Computed values

Calculations on a freestanding (001) thin film (t = 3.12 nm) of tungsten silicide (I4/mmm, #139) (24-atomic-layer slab, both surfaces Si-terminated, unrelaxed spacing of 1.29 Å to the subsurface W layer, T = 300 K, transport along [010]) with r2SCAN (remark: not checked against measurements) yield a width-normalized ballistic conductance at ΔEF = -0.2 eV of 11.7 G₀/nm, a width-normalized ballistic conductance at ΔEF = -0.1 eV of 8.61 G₀/nm, a width-normalized ballistic conductance at ΔEF = +0.1 eV of 8.34 G₀/nm and a width-normalized ballistic conductance at ΔEF = +0.2 eV of 8.66 G₀/nm.
With PBEsol + non-self-consistent spin-orbit coupling on rescaled r2SCAN geometries, we obtain for a freestanding (0001) thin film (t = 3.02 nm) of molybdenum monophosphide (P-6m2, #187) (19 atomic layers, Mo-terminated on both sides, ordered F adlayer of 5.5 atoms/nm² on the top surface, T = 300 K, transport along [11-20]) (remark: not checked against measurements) a ballistic conductance normalised to width of 21.8 G₀/nm, an area-normalized ballistic conductance of 0.563 ×10¹⁵ S/m², a ballistic conductance per unit area relative to bulk of 0.898, a bulk-normalized conductivity (CRTA, same τ as bulk) of 0.567 and a G_bal/G_bal,clean along the same crystal direction of 0.914.
Calculations on a freestanding (112) thin film (t = 1.09 nm) of niobium monophosphide (I41md, #109) (10 atomic layers thick, different top and bottom surfaces, ordered adsorption of H (3.4 atoms/nm²) on the Nb-terminated top only, conduction along [1-10] at 300 K) with PBEsol + non-self-consistent spin-orbit coupling on rescaled r2SCAN geometries (remark: not checked against measurements; functionals differ widely on its moments) yield a ballistic conductance normalised to width of 3.01 G₀/nm, an area-normalized ballistic conductance of 0.215 ×10¹⁵ S/m², a ballistic conductance per unit area relative to bulk of 3.33, a bulk-normalized conductivity (CRTA, same τ as bulk) of 1.46 and a G_bal/G_bal,clean along the same crystal direction of 0.816.
With PBEsol on rescaled r2SCAN geometries, we obtain for a freestanding (111) thin film (t = 1.24 nm) of titanium disilicide (Fddd, #70) (axes labelled so that a is shortest and c longest, 20-layer slab, both surfaces Si-terminated, cut plane 0.28 Å above the next Si layer, 4.4 F atoms/nm² in an ordered overlayer on the upper surface, T = 300 K, transport along [1-10]) (remark: not checked against measurements) a width-normalized ballistic conductance at ΔEF = -0.2 eV of 6.71 G₀/nm, a width-normalized ballistic conductance at ΔEF = -0.1 eV of 6.72 G₀/nm, a width-normalized ballistic conductance at ΔEF = +0.1 eV of 6.21 G₀/nm and a width-normalized ballistic conductance at ΔEF = +0.2 eV of 5.86 G₀/nm.